formula & system & theory & remark & magnitude of ΔE between the domains on either side of the wall [eV] \\
\hline
paired La_Hf and V_O at the 180° DW on (010) in o-HfO$_2$ (Pca2_1) & with the tetragonal pattern reversed and the polar layers in register, which is locally Pbca, charge +1, defect at (0, 0, 0) and (0.25, -0.25, 0.25) of the non-polar parent's cell, 3-fold O site, one defect per 53 Å² of wall & r2SCAN+rVV10 & not checked against measurements; the defect's form is only metastable; uncorrected for its images' field, which can attract the wall & 0.314 \\
Y in place of Hf paired with a vacancy of O at the 180° domain wall on (100) in polar orthorhombic (Pca21) HfO2 & with the tetragonal pattern kept and the polar layers in register, charge +1, defect at (0, 0, 0) and (0.25, -0.25, 0.25) of the non-polar parent's cell, 3-fold O site, one defect per 51 Å² of wall & r2SCAN on r2SCAN+rVV10 geometries & not checked against measurements; the defect changes its form as the wall passes; uncorrected for its images' field, which can attract the wall & 0.117 \\
vacant O site at the 180° domain wall lying in the (010) plane of the polar o-phase (Pca2₁) of HfO$_2$ & with the tetragonal pattern reversed and the polar layers in register, which is locally Pbca, charge +2, defect at (0.25, 0.25, 0.25) of the non-polar parent's cell, 4-fold O site, one defect per 53 Å² of wall & PBEsol on r2SCAN+rVV10 geometries & not checked against measurements; uncorrected for its images' field, which can attract the wall & 0.000 \\